First-principles data

Q: What does HSE06 give for A15 AuTa3 (uniaxial ε_[001] = +1%, ε_⊥ = 0)?
A: The lowest optical phonon at the zone centre (negative if imaginary) is 74.53 cm⁻¹.

Q: What does PBEsol give for PtRh2LaB [P4/mmm]?
A: The lowest optical phonon at the zone centre (negative if imaginary) is 66.45 cm⁻¹, the resistivity from phonons at 300 K (in the basal plane) is 15.34 μΩ cm, the resistivity from phonons at 300 K (along c) is 25.27 μΩ cm, the electron-phonon coupling constant λ is 0.135 and the electrons' mean free path at 300 K is 46.01 nm.

Task: estimate the HSE06 result for Sn4Si3C [P3m1] ((0001) plane strained biaxially by +2.25%).
Answer: lowest optical phonon at the zone centre (negative if imaginary) 48.40 cm⁻¹

Q: What does LDA give for Sn4SSeTe2 [R-3m] (at 3 GPa)?
A: The lowest optical phonon at the zone centre (negative if imaginary) is 40.58 cm⁻¹.

Task: estimate the SevenNet-0 (machine-learned potential) result for Al2ScN3 [I-4m2].
Answer: lowest optical phonon at the zone centre (negative if imaginary) 208.0 cm⁻¹

Q: What does PET-OMat-S (machine-learned potential) give for beta1-Cu3Al [Fm-3m] (+2% biaxial strain in the (111) plane)?
A: The lowest optical phonon at the zone centre (negative if imaginary) is 136.1 cm⁻¹.

Task: estimate the r²SCAN result for CuGe2Sb3 [Imm2] (remark: metallic, and in good metals electrons carry most of the heat; the lattice part leaves out scattering by electrons, so may be too high).
Answer: lowest optical phonon at the zone centre (negative if imaginary) 54.13 cm⁻¹, mean lattice thermal conductivity at 300 K 17.05 W/(m K) and mean lattice thermal conductivity at 300 K with a single isotope of each element 17.48 W/(m K)

Q: What does r²SCAN give for SiO2 [I-42d] (uniaxial strain ∥ [110]: +3%)?
A: The lowest optical phonon at the zone centre (negative if imaginary) is 120.9 cm⁻¹, the mean electronic relative permittivity is 2.118 and the long-wavelength refractive index (mean over directions) is 1.455.
When unstrained SiO2 (amorphous) is measured, the electronic permittivity is 2.15 (high-frequency dielectric constant) and the refractive index is 1.46 (glass).

Q: What does PBEsol give for Zn6S3Se2Te [P3m1] (biaxially strained by +1.5% in the (0001) plane, cell otherwise fixed)?
A: The lowest optical phonon at the zone centre (negative if imaginary) is 31.76 cm⁻¹.

Q: What does GFN1-xTB (tight binding) give for ZnPb3Se4 [P4/mmm]?
A: The lowest optical phonon at the zone centre (negative if imaginary) is 30.10 cm⁻¹.

Task: estimate the SevenNet-0 (machine-learned potential) result for NaAuICl [R3m].
Answer: lowest optical phonon at the zone centre (negative if imaginary) 43.06 cm⁻¹

Task: estimate the r²SCAN result for D1a Ni4W (uniaxial strain ∥ [110]: -2.4%).
Answer: lowest optical phonon at the zone centre (negative if imaginary) 180.2 cm⁻¹

Task: estimate the MACE-MPA-0 (machine-learned potential) result for hexagonal diamond Sn [P63/mmc].
Answer: lowest optical phonon at the zone centre (negative if imaginary) 38.45 cm⁻¹

Q: What does PBEsol give for SiC [Amm2]?
A: The lowest optical phonon at the zone centre (negative if imaginary) is 109.0 cm⁻¹.

Q: What does PBEsol give for Hf2Al [P-62m]?
A: The lowest optical phonon at the zone centre (negative if imaginary) is 99.03 cm⁻¹.

Q: What does LDA give for Mn2N [P63/mmc] (at 6 GPa)?
A: The lowest optical phonon at the zone centre (negative if imaginary) is 177.7 cm⁻¹.

Task: estimate the r²SCAN result for VTi2Si3 [Amm2] (under 4 GPa).
Answer: lowest optical phonon at the zone centre (negative if imaginary) 163.8 cm⁻¹

Task: estimate the PBEsol result for KGe2H3O5 [P1].
Answer: lowest optical phonon at the zone centre (negative if imaginary) 51.44 cm⁻¹, mean electronic relative permittivity 2.907 and long-wavelength refractive index (mean over directions) 1.705

Q: What does PBEsol give for Ni2RhSc3 [P4/mmm]?
A: The lowest optical phonon at the zone centre (negative if imaginary) is 94.83 cm⁻¹.

Q: What does PBEsol give for CaO [P63/mmc]?
A: The lowest optical phonon at the zone centre (negative if imaginary) is 181.5 cm⁻¹.

Q: What does r²SCAN give for CsBrF6 [R-3m]?
A: The lowest optical phonon at the zone centre (negative if imaginary) is -34.63 cm⁻¹.

Q: What does AM05 give for PdRh2MgB [P4/mmm]?
A: The lowest optical phonon at the zone centre (negative if imaginary) is 110.4 cm⁻¹.

Task: estimate the PBEsol result for HfCu3S4 [I-42m].
Answer: lowest optical phonon at the zone centre (negative if imaginary) 42.72 cm⁻¹

Q: What does PBEsol give for GaPSSe3 [P1]?
A: The lowest optical phonon at the zone centre (negative if imaginary) is 53.11 cm⁻¹, the mean electronic relative permittivity is 7.436 and the long-wavelength refractive index (mean over directions) is 2.727.